Computed values

r2SCAN+rVV10 gives a Si atom (in SiH3; bonded to 3 H, and to Ge of the surface) of the adsorbed product of the step Ge-H* + SiH3(NiPr2) → Ge-SiH3* + HNiPr2 on H/Ge(100)-(2×1) (1 ML, one H per dimer atom) (coverage 0.78 per nm²) (remark: the product may have lower forms) a minimum bond distance r_min(Si–H) of 1.48 angstrom, a length of the longest silicon–hydrogen bond of 1.49 angstrom, a Si–Ge bond length to the surface of 2.37 angstrom and a height z (z = 0 at the top heavy atom of the adsorbate-free surface) of 2.2 angstrom.